ordered MoS₀.₅Se₁.₅, two-dimensional crystal, strained +0.75% along both in-plane axes by PBE+rVV10L (remark: doubtful) → CBM depth below vacuum 3.8 eV
AlN₂P, two-dimensional crystal, strained +1.6% along both in-plane axes by PBE → CBM depth below vacuum 4.5 eV
diindium trisulfide, two-dimensional crystal by HSEsol → CBM depth below vacuum 3.9 eV
NiBi2S2Te2, sheet by PBE (remark: doubtful) → CBM depth below vacuum 4.5 eV
diarsenic tritelluride, two-dimensional crystal by HSE06@PBE → CBM depth below vacuum 4.0 eV
BiSbSnTe₄, two-dimensional crystal by PBEsol → CBM depth below vacuum 4.2 eV
ordered SnSe₀.₅Te₀.₅, two-dimensional crystal, strained +3% along both in-plane axes by PBEsol (remark: doubtful: the k-points may have missed a band edge, or a crossing of bands) → CBM depth below vacuum 3.7 eV
GaGeSbTe₄, two-dimensional crystal by PBE+rVV10L (remark: doubtful) → CBM depth below vacuum 5.0 eV
Mo₃SSe₇W, two-dimensional crystal, strained -1% along both in-plane axes by WC (remark: doubtful) → CBM depth below vacuum 3.9 eV
Cl₂HfN₂Zr, two-dimensional crystal by revTPSS (remark: doubtful) → CBM depth below vacuum 4.5 eV
MoSTe, sheet by HSEsol (remark: doubtful: the step to a band edge, which was taken from another method's bands, may not hold here) → CBM depth below vacuum 5.3 eV
PbSb₂Se₂Te₂, two-dimensional crystal by LDA (remark: doubtful) → CBM depth below vacuum 5.4 eV
MoWSe4, sheet by r2SCAN → CBM depth below vacuum 3.9 eV
Hf₃SSe₇Ti, two-dimensional crystal by BLYP → CBM depth below vacuum 5.0 eV
Hf₂Pt₂S₅Se₃, two-dimensional crystal, strained +0.75% along both in-plane axes by AM05 → CBM depth below vacuum 4.7 eV
Bi₄O₃Se₃, two-dimensional crystal by PBE → CBM depth below vacuum 5.1 eV